Calculated properties

crystal  case  theory  remark  result
bare C54-phase TiSi2(001)  reaction pyridine → C5H4N* + H* (by C-H scission), 1.57 nm² cell  r²SCAN+rVV10  this method missed its lab check on barriers; other bonds change too; the slab has a lower form  activation barrier (from the adsorbed state) 0.56 eV; transition-state energy (relative to the separated reactants) -0.97 eV
silicon (100)-(2×1) with a single hydrogen on each dimer atom  etch step (*Si)SiCl3 + HCl(g) → *SiH + SiCl4(g) (HCl breaking the last Si-Si back bond; once the site has reacted with 2 HCl), 1.18 nm² cell  ωB97M-V//r²SCAN+rVV10  r2SCAN+rVV10 missed its lab check on barriers; a lower path may exist; other bonds change too  activation barrier (from the adsorbed state) 2.53 eV; transition-state energy (relative to the separated reactants) 2.35 eV; reverse barrier (from the adsorbed products) 1.88 eV
clean Mo(110)  reaction Al(iBu)3 → C12H26Al* + H* (by C-H scission; Al(iBu)3 = triisobutylaluminium), 1.54 nm² cell  r²SCAN+rVV10  this method missed its lab check on barriers; a lower path may exist  activation barrier (from the adsorbed state) 0.48 eV; transition-state energy (relative to the separated reactants) -2.56 eV
β-Si3N4(0001) surface with 6.0 NH2/nm² and 6.0 NH/nm²  reaction N-TaCl4* + NH3 → N-TaCl3(NH2)* + HCl (co-reactant's ligand exchange; following N-H* + TaCl5 → N-TaCl4* + HCl; the grafted Ta is bonded to one N of the surface; one surface proton has also moved), 1.50 nm² cell  ωB97M-V//r²SCAN+rVV10  r2SCAN+rVV10 missed its lab check on barriers; the saddle may be that of another motion  activation barrier (from the adsorbed state) 1.26 eV; transition-state energy (relative to the separated reactants) 0.32 eV; reverse barrier (from an intermediate) 0.45 eV
fluorinated monoclinic HfO2(001), with 7.6 bridging F per nm²  etch step *HfF2 + HCl(g) → *HfF2-Cl + H (on 1 O) (HCl splitting its H-Cl bond), 1.06 nm² cell  r²SCAN+rVV10  not checked against measurements; no saddle was found; the surface is metastable, as it has a lower form  activation barrier (from the start of the path) 0.00 eV
α-cristobalite SiO2(101) surface with a single-silanol density of 4.9 nm⁻²  reaction O-H* + Ru(EtCp)(dmpd) → O-Ru(dmpd)* + EtCpH (first ligand exchange; dmpd = 2,4-dimethylpentadienyl), 1.63 nm² cell  RPBE//r²SCAN+rVV10  r2SCAN+rVV10 missed its lab check on barriers  activation barrier (from the adsorbed state) 1.68 eV; transition-state energy (relative to the separated reactants) 1.85 eV; reverse barrier (from the adsorbed products) 0.40 eV; overall barrier (largest rise from any state to a later one, desorption included) 1.85 eV
hydrogenated amorphous Si network (H12Si108) in which 10% of the atoms are H  reaction Si-H + H2O → Si-OH + H2 of one molecule with one Si-H bond, at one 1.5 Å bond picked for a low transition state, with the attacked Si bonded to H at 1.50, Si at 2.30, Si at 2.32 and Si at 2.32 Å, and the leaving H to 1 Si  rev-vdW-DF2 on r²SCAN+rVV10 geometries  barely checked against measurements; a learned potential made the glass; probably about 0.2 eV too low, to judge by coupled cluster on molecules  activation barrier (from the molecule's lowest state beside the bond) 1.54 eV
anatase TiO2(001) with a terminal hydroxyl coverage of 4.7 OH/nm²  reaction O-Ti(NMe2)3* + H2O → O-Ti(NMe2)2(OH)* + HNMe2 (co-reactant's ligand exchange; following O-H* + Ti(NMe2)4 → O-Ti(NMe2)3* + HNMe2; the grafted Ti is bonded to one O of the surface), 1.28 nm² cell  RPBE//r²SCAN+rVV10  r2SCAN+rVV10 missed its lab check on barriers; a barrierless path may exist; a higher saddle may lie on the way; a lower path may exist  activation barrier (from the adsorbed state) 1.16 eV; transition-state energy (relative to the separated reactants) 0.88 eV; reverse barrier (from the adsorbed products) 0.82 eV
H-terminated Si(110) except at the reaction site  reaction PH3(g) → PH2* + H* (dissociative adsorption; PH2 goes to the Si atom and H to the Ge atom) at two bonded surface atoms (bare Si and bare Ge), 1.25 nm² cell  r²SCAN+rVV10  this method missed its lab check on barriers  activation barrier (from the adsorbed state) 0.72 eV; transition-state energy (relative to the separated reactants) -0.40 eV; reverse barrier 1.61 eV
clean Ir(111)  etch step XeF2(g) → F (on 1 Ir) + XeF (on 1 Ir) (XeF2 breaking its Xe-F bond), 1.02 nm² cell  r²SCAN+rVV10  not checked against measurements; no saddle was found  activation barrier (from the start of the path) 0.00 eV
AlN(10-10) surface with one terminal Al-F bond per top-layer Al and one terminal N-H bond per top-layer N  etch step *AlF + HF(g) → *AlF-F + H (on 1 N) (HF splitting its H-F bond), 0.93 nm² cell  RPBE//r²SCAN+rVV10  not checked against measurements; a higher saddle may lie on the way; the saddle covers only a later part of the step  activation barrier (from the adsorbed state) 1.96 eV; transition-state energy (relative to the separated reactants) 1.81 eV
amorphous Al2O3 with 7.2 F per nm²  ligand transfer F* + Sn(acac)2 → acac* + SnF(acac), which hands acac to a top Al atom (originally bonded to 2 O and 2 F), 1.11 nm² cell  HSE06-D3(BJ)//r²SCAN+rVV10  r2SCAN+rVV10 missed its lab check on barriers; a higher saddle may lie on the way; one patch of a glass that a learned potential made; the surface is metastable, as it has a lower form  activation barrier (from the adsorbed state) 0.78 eV; transition-state energy (relative to the separated reactants) -1.45 eV; reverse barrier (from the adsorbed products) 0.83 eV; overall barrier (largest rise from any state to a later one, desorption included) 1.44 eV
Ge(100)-(2×1) with OH-Ge-Ge-H dimers, all oriented the same way along the row  reaction O-H* + HfCl4 → O-HfCl3* + HCl (first ligand exchange), 1.28 nm² cell  rev-vdW-DF2//r²SCAN+rVV10  r2SCAN+rVV10 missed its lab check on barriers  activation barrier (from the adsorbed state) 0.81 eV; transition-state energy (relative to the separated reactants) -0.61 eV; reverse barrier (from the adsorbed products) 0.08 eV; overall barrier (largest rise from any state to a later one, desorption included) 0.83 eV
Cu2O(100) with 5.6 bridging OH per nm² (a model of copper's native oxide)  reaction AlMe3 → C3H8Al* + H* (by C-H scission; AlMe3 = trimethylaluminium), 1.43 nm² cell  optB88-vdW//r²SCAN+rVV10  r2SCAN+rVV10 missed its lab check on barriers; a lower path may exist  activation barrier (from the adsorbed state) 1.47 eV; transition-state energy (relative to the separated reactants) 0.17 eV
TiN(100) (clean surface)  reaction [C2H5O]* + Ru(PhEt)(Et-chd) → [C2H5O]Ru(PhEt)* + Et-chd (Ru(PhEt)(Et-chd) = (1-ethyl-1,4-cyclohexadiene)(ethylbenzene)ruthenium) at a full inhibitor layer of ethanol (bound by EtOH → C2H5O* + ½ H2; 6.7 per nm²), less one molecule per cell,, 1.78 nm² cell  optB88-vdW//r²SCAN+rVV10  not checked against measurements; from a constrained structure, not a true saddle; its electronic state is in doubt  activation barrier (from the adsorbed state) 4.12 eV
4H-SiC(000-1) with all other sites capped by H  reaction H2(g) + Cl* → H* + HCl(g) (exchange with a surface group; the two bonds swap partners) at a surface C atom, a neighbouring C bears H, 0.98 nm² cell  r²SCAN+rVV10  not checked against measurements  activation barrier (from the adsorbed state) 2.67 eV; transition-state energy (relative to the separated reactants) 2.62 eV; reverse barrier (from the adsorbed products) 3.46 eV